Q: What does DFT-HSE06 give for the Ta(Zr)–Sc(Zr) complex in baddeleyite (ZrO₂) (charge -1, spin 1/2, about C1 symmetry, nucleus: Zr with 7 O at 2.05 to 2.28 Å, 3.45 Å from the atom with the most spin) (remark: hardly checked against measurements for such a metal; the isotropic part is numerically unsure by about 3 MHz; the isotropic part lacks core polarization)?
A: The A(⁹¹Zr) principal value (smallest in magnitude) is -10.6 MHz, the intermediate-magnitude principal value of the ⁹¹Zr hyperfine tensor is -12.0 MHz and the zirconium-91 principal hyperfine coupling (largest in magnitude) is -12.6 MHz.